Q: What does rev-vdW-DF2 give for Al(Me-amd)(CH3)2 adsorbed on Ru(10-11) (Me-amd: N,N'-dimethylacetamidinate) (remark: some starts fell apart, so it may be short-lived)?
A: The intramolecular Al–N bond length of the adsorbed species is 1.98 Å, the max. C-N bond length (adsorbate) is 1.48 Å and the C-C bond length of the adsorbed species is 1.51 Å.

Q: What does PBEsol ΔSCF on r2SCAN+rVV10 geometries give for a C atom (in C5H5Mg; bonded to H and 2 C, and to Zn of the surface) of reacted MgCp2 (split into C5H5Mg (on O and Zn) and C5H5 (on In)) on InGaZnO4 (amorphous, bare surface) (coverage 0.86 per nm²) (remark: not checked against measurements; one small patch, and a learned potential made the glass; other products may be lower)?
A: The C 1s BE shift from Cp2Mg vapor (reference atom: C bonded to H, 2 C and Mg) is -0.06 eV.

Q: What does r2SCAN+rVV10 give for an Ta(110) substrate with a pseudomorphic Ru coating (2 monolayers)?
A: The surface work function is 4.80 eV, the d_min(first layer–Ta_sub) is 2.64 Å, the net Bader charge per atom of the first layer is -0.38 e, the absolute value of the Hirshfeld-projected spin moment per atom, top layer is 0.97 μB and the top-layer d-band center, εd − EF is -1.23 eV.

Q: What does rev-vdW-DF2 give for the band of the Si-Cl stretch of Cl bonded to Si (mixed with the motion of the slab's own bonds; one mode per cell) at the reacting site after the step MoO2Cl2 → MoO2Cl* + Cl* on p(2×2) asymmetric-dimer phase of bare Si(100) (1.2 nm² cell) (remark: the product may have lower forms)?
A: The band position (harmonic approximation) is 508 1/cm.

Task: estimate the r²SCAN result for an undercoordinated Si site (three C neighbors, one dangling bond) to which H has been added near the boundary between SiO2 and 4H-SiC(1-100) (0.3 Å into the 4H-SiC from interface 1) (remark: one site in one model; a lower structure may be missing; the same calculation in HSE06 missed its lab check).
Answer: binding energy with respect to atomic H (positive = exothermic binding), q = 0 → 0 3.89 eV, binding energy with respect to free atomic hydrogen (positive when bound) for EF at the valence band edge of 4H-SiC 2.80 eV, H binding energy Eb (free-atom reference, positive if bound, EF at 4H-SiC midgap) 3.89 eV and binding energy relative to an isolated H atom with the Fermi level at the conduction band minimum of 4H-SiC (positive = bound) 3.83 eV

Task: estimate the PBEsol result for K migration by the interstitial mechanism in α-quartz SiO2 [P3221] (path: the lowest for long-range travel along one line, charge +1) (remark: depends on the cell's size; not checked against measurements).
Answer: volume of migration, defined as +∂Em/∂p 4.0 Å³, ∂Em/∂ε_biax in the (001) plane, tensile strain positive -24 meV/%, lowest (signed) strain coefficient of the migration energy among orientations, under uniaxial tension along [100] -54 meV/% and largest (most positive) strain coefficient of the migration energy among orientations, under uniaxial tension along [100] 21 meV/%

Task: estimate the r²SCAN result for an In atom (bonded to 5 O; 3.00 Å from the defect) at interstitial H (charge -1; as H on metal; nearest metals Zn at 1.8 Å, In at 1.8 Å, Zn at 3.0 Å, Ga at 3.0 Å and In at 3.0 Å) in amorphous In-Ga-Zn oxide (In:Ga:Zn = 2:1:2) (remark: such values missed their lab check, which had only other elements; a learned potential made the glass; usually not the lowest form at this charge; includes a lasting rearrangement of the glass).
Answer: ¹¹⁵In quadrupolar coupling constant C_Q 139 MHz and asymmetry parameter of the nuclear quadrupole interaction 0.16

Q: What does rev-vdW-DF2 give for the reaction Al(N(CH3)2)Cl* → AlCl* + N(CH3)2* on Al-terminated θ-CuAl2(001) (remark: the surface itself rearranges)?
A: The aluminum-nitrogen distance in the activated complex (bond being broken) is 3.31 Å, the rigid-slab imaginary frequency at the first-order saddle point, given as a positive number is 75 1/cm, the net Bader charge on the adsorbate in the activated complex is -0.58 e and the zero-point vibrational energy correction to the forward reaction barrier is -0.06 eV.

Q: What does r²SCAN give for an O atom (neighbours Ga at 1.91 Å (which has 5 O), Ga at 1.93 Å (4 O), In at 2.21 Å (6 O), In at 2.35 Å (5 O); 2.06 Å from the defect) at an O vacancy (charge +2; the missing O was bonded to 1 In and 2 Ga; nearest metals In at 1.9 Å, Ga at 2.0 Å, Ga at 2.1 Å, In at 3.3 Å and In at 3.4 Å) in amorphous In-Ga oxide (In:Ga = 1:2) (remark: such values missed their lab check; a learned potential made the glass; includes a lasting rearrangement of the glass)?
A: The ¹⁷O quadrupole coupling C_Q (eQV_zz/h) is -3.07 MHz and the asymmetry parameter of the nuclear quadrupole interaction is 0.74.

Task: estimate the binary-encounter-Bethe (BEB) theory on Hartree-Fock orbitals with an ωB97M-V threshold result for gaseous Mo(NtBu)(NH2)2 (name: diamido(tert-butylimido)molybdenum) (remark: not checked against measurements; Hartree-Fock's electronic state may differ from DFT's; a ground state's spin is unsure).
Answer: total cross section for ionization by electron impact at 50 eV 22.2 Å², total cross section for ionization by electron impact at 70 eV 23.4 Å², total cross section for ionization by electron impact at 100 eV 22.8 Å², total cross section for ionization by electron impact at 200 eV 18.2 Å², total cross section for ionization by electron impact at 500 eV 10.7 Å² and total cross section for ionization by electron impact at 1000 eV 6.51 Å²

Task: estimate the RPBE result for the Σ5 (110)/(7-10)[001] asymmetric tilt grain boundary in bcc Mo (remark: the same calculation in r2SCAN missed its lab check).
Answer: excess energy of the grain boundary per unit area 1.970 J/m²

Q: What does transition-state theory on rev-vdW-DF2//r2SCAN+rVV10 give for the reaction SiH2* → SiH* + H* (decomposition of an adsorbed fragment; the group's H moves to a surface Si atom that is two bonds from its site) bridging the two atoms of one dimer (Si and Si) on otherwise clean silicon(001)-2×1 with one carbon atom in the nearest like top site not bonded to the site (2.36 nm² cell) (remark: r2SCAN+rVV10 missed its lab check on barriers; the path was followed in a higher electronic state)?
A: The log10(k/s⁻¹) at 400 °C is 5.7, the log10(k/s⁻¹) at 600 °C is 7.3, the log10(k/s⁻¹) at 800 °C is 8.4 and the log10(k/s⁻¹) at 1000 °C is 9.1.

Q: What does scalar-relativistic PBE0 give for an isolated system of one neutral silver atom and one neutral tin atom (lowest electronic state found, head-on collision, by centre-of-mass energy) (remark: not checked against measurements)?
A: The minimum approach distance at an energy of 1 eV is 2.039 Å, the minimum approach distance at an energy of 3 eV is 1.925 Å, the minimum approach distance at an energy of 10 eV is 1.726 Å, the minimum approach distance at an energy of 30 eV is 1.495 Å, the minimum approach distance at an energy of 100 eV is 1.228 Å and the minimum approach distance at an energy of 300 eV is 0.972 Å.

Q: What does rev-vdW-DF2//r2SCAN+rVV10 give for the reaction O-H* + Hf(MeCp)2Me(OMe) → O-Hf(MeCp)2(OMe)* + CH4 (first ligand exchange) on hydroxylated monoclinic HfO2(-111), with 2.3 terminal OH and 2.3 bridging OH per nm² (1.31 nm² cell) (remark: r2SCAN+rVV10 missed its lab check on barriers; a higher saddle may lie on the way; other bonds change too)?
A: The Ea from the adsorbed state is 0.65 eV, the ETS − E(separated reactants) is -0.45 eV, the Ea,rev (from adsorbed products) is 2.14 eV and the overall activation energy, largest rise from any state to a later one, with desorption included is 0.65 eV.

Task: estimate the binary-encounter-Bethe (BEB) theory on Hartree-Fock orbitals with an ωB97M-V threshold result for gaseous PHF2 (name: difluorophosphine) (remark: not checked against measurements).
Answer: Maxwellian electron-impact ionization rate coefficient at Te = 2 eV 6.9e-17 m³/s, Maxwellian electron-impact ionization rate coefficient at Te = 3 eV 6e-16 m³/s, Maxwellian electron-impact ionization rate coefficient at Te = 5 eV 4.3e-15 m³/s and Maxwellian electron-impact ionization rate coefficient at Te = 10 eV 2.6e-14 m³/s

Task: estimate the rev-vdW-DF2 result for an adlayer of CH on Si-terminated MnP-type RhSi(011) (axes b < a < c) (1.58 nm² cell) (remark: the surface itself rearranges).
Answer: work function at a coverage of 10.1 per nm² 4.34 eV, Bader net charge per adsorbed species (mean) at 10.1/nm² -1.27 e, work function at a coverage of 10.7 per nm² 4.22 eV, Bader net charge per adsorbed species (mean) at 10.7/nm² -1.28 e, work function at a coverage of 11.4 per nm² 4.16 eV and Bader net charge per adsorbed species (mean) at 11.4/nm² -1.25 e

Q: What does ωB97X-D3(BJ) give for the reactant complex of the gas-phase ligand exchange Ir(acac)(CO)2 + AlCl3 → IrCl(CO)2 + Al(acac)Cl2 (singlet; acac: acetylacetonate)?
A: The ΔS(298 K, 1 bar) relative to separated reactants is -167.9 J/(mol K) and the Hirshfeld charge of the first reactant fragment is 0.35 e.

Task: estimate the RPBE + harmonic transition-state theory on rescaled r2SCAN geometries and vibrations result for migration of the carbon interstitial in cubic Pd (palladium) [Fm-3m] (under 1 bar each of CH4 and H2, as if the solution stayed dilute and no compound formed) (remark: the same calculation in r2SCAN missed its lab check on diffusivities; run without spin, though r2SCAN would give the crystal moments).
Answer: log10 P (permeability in atoms/m/s, T = 100 °C) -7.3 and log10 P (permeability in atoms/m/s, T = 400 °C) 8.4

Q: What does ωB97M-V give for the gas-phase reaction SiCl3OH → SiCl2O + HCl?
A: The ν_imag of the transition state (magnitude) is 246 1/cm, the silicon-chlorine distance in the activated complex (bond being broken) is 2.545 Å, the oxygen-hydrogen distance in the activated complex (bond being broken) is 1.791 Å and the Cl-H separation at the saddle point for the nascent bond is 1.337 Å.

Q: What does DD-PBE0 give for N occupying the oxygen site in amorphous 4:2:3 In-Ga-Zn oxide (at an O site originally bonded to Ga at 1.83 Å, Zn at 2.03 Å, In at 2.18 Å) (remark: a learned potential made the glass; not checked against measurements, and a related check on crystals missed; a single hole may be bound too weakly; one site in one model)?
A: The E_CBM - E(1+/0) is 1.04 eV, the E_CBM - E(0/1-) is 0.68 eV, the E(1+/0) - E_VBM is 1.95 eV and the E(0/1-) - E_VBM is 2.32 eV.

Task: estimate the r²SCAN result for interstitial chlorine in cubic ScAl [Pm-3m] (remark: not checked against measurements).
Answer: formation energy relative to the most stable Cl site in the extreme Sc-rich limit, where a native defect has zero formation energy 1.58 eV, formation energy relative to the most stable Cl site in the extreme Al-rich limit, where a native defect has zero formation energy 0.66 eV and E_f − E_f,min for Cl sites at mid-range chemical potentials 1.10 eV

Q: What does PBE0-D3(BJ)/SMD//B3LYP-D4 give for attack by H2O2, with retention of its O–O bond, that ruptures the Hf–O bond of a Hf(OH)3-OHf(OH)3 cluster representing HfO2 in aqueous medium (3 further explicit waters, etchant at 1 mol/L, a path on which the metal first binds the new group) (remark: this method missed its lab check; the metal has fewer neighbors than in many solids, so may react far more easily than its film; the metal may hold too few waters; ωB97M-V's barriers on metals are below measured ones; forms with a further bridge, which can be much lower, were left out)?
A: The overall free-energy barrier ΔG‡ (25 °C, largest climb from the reactants or any earlier minimum) is 47.6 kJ/mol and the log10 of the Eyring rate constant per bond (s⁻¹) at 25 °C and 1 M etchant is 4.5.

Task: estimate the rev-vdW-DF2 result for the decomposition of chemisorbed or physisorbed CH3N to surface-bound CH3 and N on Al/Rh-terminated RhAl(110) (remark: not checked against measurements).
Answer: ΔEr (each adsorbed species calculated separately) 0.75 eV

Task: estimate the LC-ωPBE-D3(BJ)/SMD//B3LYP-D4 result for Si–Si bond cleavage in the silicon cluster model SiH3-SiH3 by NH3 in water (3 further explicit waters, etchant at 1 mol/L, direct path with no adduct) (remark: this method missed its lab check).
Answer: overall free-energy barrier ΔG‡ (25 °C, largest climb from the reactants or any earlier minimum) 153.4 kJ/mol and log10 of the Eyring rate constant per bond (s⁻¹) at 25 °C and 1 M etchant -14.1